| Compound | Space group | Case | Functional | Remark | Result | experiment |
|---|---|---|---|---|---|---|
| trigonal Co3Si2Ge | P-3m1 | - | WC | - | formation energy from the elements -0.32 eV/atom | - |
| orthorhombic TiVO4(010) surface | Imm2 | 5.6 Å thick film | PBEsol+SOC | - | largest on-site spin moment 0.849 μB; maximum absolute local orbital moment 0.025 μB | - |
| rhombohedral CaSn2 | R-3m | - | DFT-PBEsol | - | N(E) within ~0.4 eV of EF 0.228 states/eV per atom; Hill-averaged shear modulus GH 22.04 GPa; Hill Young's modulus EH 55.95 GPa; elastic tensor component C11 73.12 GPa; elastic tensor component C12 29.69 GPa; elastic tensor component C13 27.87 GPa | - |
| triclinic CuPbF6 | P-1 | neutral Pb antisite on the Cu site (Pb_Cu), calculated in a cell of 32 atoms | r2SCAN0 | doubtful | calculated width of the largest electronic gap close to EF 3.323 eV | - |
| orthorhombic AgTaSe2S | Cmc2_1 | - | DFT (LDA) | doubtful: it includes the strain energy of another functional's geometry | mixing energy relative to AgTaS3 and AgTaSe3 in the Cmcm structure 8.624 meV atom⁻¹ | - |
| monoclinic CaPd2P2 | P2/m | - | optB88-vdW | - | N(E) within ~0.4 eV of EF 0.371 states/eV per atom | - |
| monoclinic W3ReS2Se6 | Pm | neutral missing Se atom (V_Se) (site 5 of 6), calculated in a cell of 24 atoms | rVV10 | - | N(E) within ~0.4 eV of EF 0.212 states/eV per atom | - |
| BaZn | - | slab cut parallel to the (110) plane, thickness ≈ 11 Å | MS-PBEl | - | work function Φ 2.31 eV | - |
| D03-ordered Fe3Al | - | Sb dopant on an Al site (Sb_Al), 1 out of 8 | DFT-PBEsol | - | substitutional energy 0.88 eV | - |
| hexagonal Ag2PdSn(11-20) surface | P-6m2 | 9.0 Å thick film | DFT-HSE06 | - | calculated band gap 0.00 eV | - |
| monoclinic Ge7SSe2Te4 | Cm | neutral Ge antisite on the Se site (Ge_Se) (3-fold site), calculated in a cell of 42 atoms | DD-RSH-CAM+SOC | doubtful | calculated energy separation between the highest filled and lowest empty states 0.153 eV | - |
| tetragonal V2Pt(001) surface | I4/mmm | 11.8 Å thick film | DFT-r2SCAN | - | mean NN distance 2.653 Å; height difference between the highest and lowest nuclei in the film 9.831 Å; shortest interatomic contact 2.653 Å | - |
| CdS | R3m | (11-20) surface, 6.2 Å film | DFT-r2SCAN | - | ionization potential 6.27 eV | CdS (P63mc): ionisation energy = 7.21 eV |
| monoclinic Pt3Au2Cu4(100) surface | C2/m | 4.0 Å thick film | DFT-r2SCAN | - | work function Φ 4.82 eV | - |
| monoclinic La2W3O12 | C2/c | Cr dopant on a W site (Cr_W) (4-fold site), 1 out of 6 | DFT-PBEsol | - | substitutional energy 1.59 eV | - |
| NbRh5 | Cmmm | - | DFT-r2SCAN | - | formation energy from the elements -0.38 eV/atom | - |
| Ge2Sb4S3Te5 | Cm | neutral S-on-Sb antisite (next to 3 S and 3 Te), 42-atom cell, from the pure elements | DFT (LDA) | doubtful: it includes the strain energy of another functional's geometry | formation energy E_f 1.54 eV | - |
| triclinic Zn3P2O8 | P-1 | - | SCAN+rVV10 | - | calculated band gap 3.77 eV | - |
| GaAl2BN4 | I-4 | (100) surface, 8.5 Å film | r2SCAN+D3(BJ)-ATM | doubtful: a missing or small moment may come from starting with too little spin, or none | CBM depth below vacuum 5.86 eV | - |
| GeSi3C | R-3m | (11-20) surface, 5.4 Å film | DFT-HSE06 | - | work function Φ 4.78 eV | - |
| rhombohedral KNaHg2Br6(11-20) surface | R-3 | 7.1 Å thick film | DFT-PBEsol | - | ionization potential 6.67 eV | - |
| rhombohedral ordered AlAs0.4Sb0.6(11-20) surface | R3m | 6.3 Å thick film | SOGGA | - | CBM depth below vacuum 4.95 eV | - |
| geikielite (MgTiO3) | R-3 | Hf substituting for Mg, 1 in 8 | DFT-r2SCAN | - | net μ_spin per cell 1.999 μB; largest on-site spin moment 0.276 μB | - |
| Al3As2Sb | Pm | - | r2SCANh | - | calculated width of the largest electronic gap close to EF 1.708 eV; calculated energy separation between the highest filled and lowest empty states 1.708 eV | - |
| rhombohedral SrMgNiGa | R3m | Ba dopant on a Sr site (Ba_Sr), 1 out of 8 | DFT-r2SCAN | - | N(E) within ~0.4 eV of EF 0.604 states/eV per atom | - |
| Hf2PtSe4Te2 | Cm | sheet, 1 layer | r2SCAN+D3(BJ) | doubtful | CBM depth below vacuum 4.63 eV | - |
| scheelite LuPO4 | - | neutral missing O atom (V_O), 24-atom host supercell, chemical potentials taken from the elemental phases | DFT-r2SCAN | - | formation energy E_f 5.15 eV | - |
| trigonal CoAg3Cu2(11-20) surface | P3m1 | 4.1 Å thick film | DFT-HSE06 | - | calculated band gap 0.00 eV | - |
| tetragonal AgHg2AlTe4 | I-42m | Pb dopant on an Ag site (Pb_Ag), 1 out of 4 | DFT-HSE06 | - | calculated width of the largest electronic gap close to EF 0.312 eV; calculated energy separation between the highest filled and lowest empty states 0.000 eV | - |
| monoclinic BaSrMgSi2O7 | P2_1 | - | DFT-HSE06 | - | mean nearest-neighbour (NN) distance of barium for a coordination number of 8 2.791 Å; mean nearest-neighbour (NN) distance of strontium for a coordination number of 8 2.682 Å | - |
| tetragonal Ca4Au3Sb | I4/mmm | Pt dopant on an Au site (Pt_Au) (14-fold site), 1 out of 12 | BEEF-vdW | doubtful | N(E) within ~0.4 eV of EF 0.460 states/eV per atom | - |
| CaCu2GeSe4 | I-42m | (100) surface, 9.1 Å film | DFT (LDA) | - | ionization potential 4.84 eV | - |